[HSE06 on r²SCAN geometries] Si (Fd-3m), Si vacancy at the 30° Shockley partial, Burgers vector 1/6⟨112⟩, line along ⟨110⟩, glide plane (111), core structure: glide set, with its core atoms paired along the line, one defect per 15.4 Å of line (remark: the same calculation in r2SCAN missed its lab check): defect–dislocation binding energy for q = 0, positive for attraction = 1.83 eV, defect–dislocation binding energy for q = -1, positive for attraction = 1.60 eV
[dielectric-dependent r²SCAN hybrid on r²SCAN geometries] SiC (P63mc), interstitial H at the C core of the basal 90° Shockley partial, 4H polytype, Burgers vector 1/3⟨1-100⟩, line along ⟨11-20⟩, glide plane (0001), core structure: glide set, with the single-period reconstruction, one defect per 12.3 Å of line (remark: the same calculation in r2SCAN missed its lab check in Si; the clean core has a lower form, which was corrected for): binding energy to the dislocation (positive = attractive) for a mid-gap Fermi level, charge state 0 at the core and +1 in the bulk = 2.28 eV
[dielectric-dependent r²SCAN hybrid on r²SCAN geometries] cubic GaAs (No. 216), Ga vacancy at the As-core 90° Shockley partial, Burgers vector 1/6⟨112⟩, line along ⟨110⟩, glide plane (111), core structure: glide set, with the double-period reconstruction, one defect per 16.0 Å of line (remark: the same calculation in r2SCAN missed its lab check in Si; includes the potential of a charged line, which depends on the cell): binding energy to the dislocation (positive = attractive) for a mid-gap Fermi level, charge state -3 at the core and -2 in the bulk = 1.94 eV
[RPBE on PBEsol geometries] Mo (Im-3m), V on Mo's site at the 1/2⟨111⟩ 71° mixed dislocation, Burgers vector 1/2⟨111⟩, line along ⟨111⟩, glide plane (110), one defect per 8.1 Å of line (remark: the same calculation in r2SCAN missed its lab check in other metals): segregation energy to the dislocation, sign chosen so that positive means attraction = 0.27 eV
[DFT (r2SCAN)] hexagonal GaN (No. 186), B_Ga at the perfect basal screw dislocation, Burgers vector 1/3⟨11-20⟩, line along ⟨11-20⟩, core structure: shuffle set, in the middle of a six-membered ring, one defect per 12.7 Å of line (remark: this method missed its lab check in Si): defect–dislocation binding energy at EF = EV + 0.16 eV, positive for attraction = 1.96 eV, defect–dislocation binding energy at EF = EV + 2.15 eV, positive for attraction = 1.39 eV